Computed values

## C1 Ti1 V1 [R3m], (11-20) face, 4.5 Å film
v2-sregTM results
work function: 3.43 eV

## Mn1 Se1 [R-3m]
GGA-PBEsol results
remark: not the ground state
density of states within about 0.4 eV of the Fermi level: 0.750 states/eV per atom
spin polarisation near the Fermi level: -13.76 %
largest spin moment on one atom: 3.868 μB

## Ag1 Cs1 K1 Sb1 [Ama2], (110) face, 12.8 Å film
GGA-PBEsol results
remark: doubtful: the gap is so narrow that the bands may be crossed or inverted
calculated band gap: 0.04 eV

## Ca2NCl [P63/mmc]
MACE-MPA-0 (machine-learned potential) results
formation energy: -1.64 eV/atom